Computed values

We ran DFT-HSE06 on tetragonal Pb₂Zn₂BiSbF₂ in P4mm and found that its density of states within about 0.2 eV of the Fermi energy is 0.093 states/eV per atom.
We ran GFN1-xTB (tight binding) on rhombohedral InGa₄P₃As₂ in R3m and found that its C44 is 27.62 GPa, its polycrystalline Poisson's ratio ν (Hill average) is 0.290, its calculated Vickers hardness (empirical relation) is 4.867 GPa, its longitudinal sound velocity v_l (polycrystalline) is 4.914 km s⁻¹, its aggregate shear-wave velocity V_S is 2.672 km s⁻¹ and its elastic Debye temperature θ_D is 310.2 K.